Relaxed structures from a DFT study of the gas-phase protolysis SiCl(CH3)(OH)2 + H2O → SiCl(OH)3 + CH4

They can include metastable forms and fragments. Learned potentials proposed many of the starting structures.

The reactants' complex (1 C, 1 Cl, 7 H, 3 O and 1 Si atoms, singlet), relaxed in ωB97X-D3(BJ):
13
pbc="F F F"
C -1.56 1.553 -0.399
H -1.655 2.353 0.351
H -2.56 1.134 -0.583
H -1.181 1.993 -1.333
Si -0.399 0.259 0.208
O -0.183 -0.999 -0.852
H -0.923 -1.607 -0.954
O 1.058 0.896 0.497
H 1.79 0.253 0.554
Cl -1.208 -0.593 1.913
O 2.526 -1.45 0.147
H 1.736 -1.662 -0.379
H 2.561 -2.13 0.831
